Q: What does GGA-PBE give for the (10-11) surface of akimotoite (MgSiO3) (R-3) (7.8 Å film) (remark: doubtful: it includes the strain energy of another functional's geometry)?
A: The surface energy σ is 1.58 J m⁻².

Q: What does GGA-PBEsol give for Si3Ge2Sn (P3m1)?
A: The elastic constant C33 is 149.7 GPa, the elastic constant C44 is 39.75 GPa, the polycrystalline Poisson's ratio ν (Hill average) is 0.256, the empirically estimated Vickers hardness is 6.318 GPa, the polycrystalline P-wave velocity is 5.537 km/s and the speed of sound (shear waves, polycrystal) is 3.169 km/s.

Task: estimate the r²SCAN+D3(BJ)+SOC result for V2TaMoC4 (C2/m).
Answer: density of states N(E) averaged over approximately E_F ± 0.4 eV 0.461 states/eV per atom

Q: What does r²SCAN+rVV10 give for Ge-site As (next to 4 Si) in Ge3Si2Sn (P3m1, No. 156) (1 in every 12 substituted)?
A: The density of states N(E) averaged over approximately E_F ± 0.4 eV is 0.140 states/eV per atom.